Computed values

monoclinic Cu$_{4}$AlGa$_{2}$BS$_{8}$ (No. 5) was studied in HSE06, where its shortest bond length from B to its first coordination sphere equals 1.961 Å and its longest B–X distance (X = first-shell neighbor) equals 1.965 Å.